Computed values

Calculations on an O atom (bonded to 1 In, 1 Ga and 2 Zn; 3.31 Å from the defect) at an O vacancy holding one H (charge +1; as H on metal; the missing O was bonded to 1 In, 2 Ga and 1 Zn; nearest metals Ga at 2.0 Å, Zn at 2.1 Å, In at 2.3 Å, Ga at 2.4 Å and Ga at 3.4 Å) in amorphous In-Ga-Zn-O (In:Ga:Zn = 2:3:1) with HSE06 on r2SCAN geometries (remark: such values missed their lab check; a learned potential made the glass; includes a lasting rearrangement of the glass) yield a ¹⁷O NMR quadrupolar coupling parameter C_Q of -1.57 MHz. With DFT (r2SCAN), we obtain for an O atom (bonded to 4 In; 3.47 Å from the defect) at an O vacancy holding one H (charge -1; as H on metal; the missing O was bonded to 3 In and 1 Ga; nearest metals In at 2.1 Å, In at 2.2 Å, Ga at 2.5 Å, In at 2.7 Å and In at 3.6 Å) in indium gallium oxide (amorphous, 3 In per 1 Ga) (remark: such values missed their lab check; a learned potential made the glass; it may ionize in a larger cell; metals trap two of the electrons, and in HSE06 such forms are almost never as stable as charge +1) a ¹⁷O NMR quadrupolar coupling parameter C_Q of -0.93 MHz and an electric-field-gradient (EFG) asymmetry η of 0.81. Calculations on an O atom (bonded to 1 In and 3 Zn; 2.73 Å from the defect) at an O vacancy (charge 0; the missing O was bonded to 1 In and 3 Zn; nearest metals Zn at 1.6 Å, In at 1.6 Å, Zn at 2.2 Å, Zn at 2.8 Å and In at 3.3 Å) in amorphous In-Zn oxide (In:Zn = 1:2) with LAK on r2SCAN geometries (remark: such values missed their lab check; a learned potential made the glass; it may ionize in a larger cell) yield a ¹⁷O NMR quadrupolar coupling parameter C_Q of -3.35 MHz. With LAK on r2SCAN geometries, we obtain for an O atom (of a hydroxyl; neighbours Zn at 2.14 Å (which has 5 O), In at 2.18 Å (5 O), In at 2.36 Å (6 O), In at 2.50 Å (6 O); H at 0.978 Å; 0.98 Å from the defect) at interstitial H (charge +1; as a hydroxyl; nearest metals In at 2.3 Å, In at 2.5 Å, In at 2.6 Å, Zn at 2.7 Å and In at 2.8 Å) in amorphous In-Ga-Zn-O (In:Ga:Zn = 3:2:1) (remark: such values missed their lab check; a learned potential made the glass) a ¹⁷O NMR quadrupolar coupling parameter C_Q of -5.65 MHz and an electric-field-gradient (EFG) asymmetry η of 0.16. Calculations on an O atom (bonded to 4 In; 3.95 Å from the defect) at interstitial H (charge +1; as a hydroxyl; nearest metals Zn at 2.4 Å, In at 2.8 Å, In at 2.8 Å, In at 2.9 Å and In at 3.2 Å) in indium zinc oxide (amorphous, 2 In per 1 Zn) with HSE06 on r2SCAN geometries (remark: such values missed their lab check; a learned potential made the glass) yield a ¹⁷O NMR quadrupolar coupling parameter C_Q of -3.05 MHz. Calculations on an O atom (bonded to 4 In; 2.93 Å from the defect) at an O vacancy (charge +2; the missing O was bonded to 2 In and 1 Ga; nearest metals Ga at 2.0 Å, In at 2.2 Å, In at 2.6 Å, In at 3.0 Å and Ga at 3.4 Å) in indium gallium oxide (amorphous, 2 In per 1 Ga) with HSE06 on r2SCAN geometries (remark: such values missed their lab check; a learned potential made the glass; the sign means little, as η is near 1) yield a ¹⁷O NMR quadrupolar coupling parameter C_Q of -2.49 MHz. With LAK on r2SCAN geometries, we obtain for an O atom (of a hydroxyl; neighbours Ga at 1.86 Å (which has 4 O), Zn at 1.95 Å (4 O); H at 0.973 Å; 0.97 Å from the defect) at interstitial H (charge +1; as a hydroxyl; nearest metals Ga at 2.4 Å, Zn at 2.6 Å, Zn at 2.9 Å, Ga at 3.2 Å and Zn at 3.2 Å) in gallium zinc oxide (amorphous, 1 Ga per 1 Zn) (remark: such values missed their lab check; a learned potential made the glass; includes a lasting rearrangement of the glass) a ¹⁷O NMR quadrupolar coupling parameter C_Q of 7.01 MHz and an electric-field-gradient (EFG) asymmetry η of 0.88. Calculations on an O atom (neighbours Zn at 1.94 Å (which has 4 O), Zn at 1.94 Å (4 O), In at 2.14 Å (6 O); 3.61 Å from the defect) at an O vacancy (charge 0; the missing O was bonded to 1 In and 3 Zn; nearest metals In at 1.8 Å, Zn at 1.9 Å, Zn at 2.1 Å, Zn at 2.7 Å and Zn at 3.7 Å) in amorphous In-Ga-Zn-O (In:Ga:Zn = 5:1:6) with LAK on r2SCAN geometries (remark: such values missed their lab check; a learned potential made the glass) yield a ¹⁷O NMR quadrupolar coupling parameter C_Q of 3.72 MHz and an electric-field-gradient (EFG) asymmetry η of 0.44. Calculations on an O atom (neighbours In at 2.06 Å (which has 5 O), In at 2.08 Å (5 O), In at 2.17 Å (4 O); 2.54 Å from the defect) at interstitial H (charge -1; as H on metal; nearest metals In at 1.9 Å, Zn at 2.0 Å, In at 2.2 Å, In at 3.0 Å and In at 3.4 Å) in amorphous In-Zn oxide (In:Zn = 1:1) with LAK on r2SCAN geometries (remark: such values missed their lab check; a learned potential made the glass; usually not the lowest form at this charge; includes a lasting rearrangement of the glass) yield a ¹⁷O NMR quadrupolar coupling parameter C_Q of 4.80 MHz and an electric-field-gradient (EFG) asymmetry η of 0.61. Calculations on an O atom (bonded to 4 In at 2.07 to 2.23 Å) in indium zinc oxide (amorphous, 5 In per 1 Zn) (non-defective cell, melt-quench realization 3) with HSE06 on r2SCAN geometries (remark: such values missed their lab check; a learned potential made the glass; the sign means little, as η is near 1) yield a ¹⁷O NMR quadrupolar coupling parameter C_Q of -1.54 MHz. With HSE06 on r2SCAN geometries, we obtain for an O atom (bonded to 4 In; 3.11 Å from the defect) at interstitial H (charge -1; as a hydroxyl; nearest metals Ga at 2.4 Å, In at 2.5 Å, In at 2.6 Å, Ga at 2.9 Å and In at 3.1 Å) in amorphous In-Ga-Zn-O (In:Ga:Zn = 3:1:1) (remark: such values missed their lab check; a learned potential made the glass; it may ionize in a larger cell; metals trap two of the electrons, and in HSE06 such forms are almost never as stable as charge +1; includes a lasting rearrangement of the glass; the sign means little, as η is near 1) a ¹⁷O NMR quadrupolar coupling parameter C_Q of -2.53 MHz. Calculations on an O atom (bonded to 3 Ga; 3.54 Å from the defect) at an O vacancy (charge +2; the missing O was bonded to 3 Ga; nearest metals Ga at 1.8 Å, Ga at 1.9 Å, Ga at 3.3 Å, Ga at 3.5 Å and Ga at 3.6 Å) in indium gallium oxide (amorphous, 1 In per 5 Ga) with HSE06 on r2SCAN geometries (remark: such values missed their lab check; a learned potential made the glass; includes a lasting rearrangement of the glass) yield a ¹⁷O NMR quadrupolar coupling parameter C_Q of 5.19 MHz.